Computed values

Crystal & Case & Functional & Mean C–Mo distance (defect C to 2 Mo neighbours) [angstrom] \\
\hline
2H-MoS2 & (C_S + Ti_Mo) complex, 2H structure with measured lattice constants, Cs-symmetric defect in charge state 0 & PBEsol & 1.999 \\